Computed values

tetragonal SrSiAs₂ (space group I-42d) by LDA → electron effective mass 0.37 m₀
orthorhombic ordered K₀.₅Li₀.₅CuCl₂ (space group I222) by r²SCAN → electron effective mass 0.66 m₀
trigonal ordered In₀.₂₅Al₀.₇₅P₀.₅Sb₀.₅ (space group P3m1) by HISS+SOC → electron effective mass 0.23 m₀
monoclinic ordered Ba₀.₅Sr₀.₅Bi₂O₆ (space group C2/m) by vdW-DF3-opt1 → electron effective mass 0.40 m₀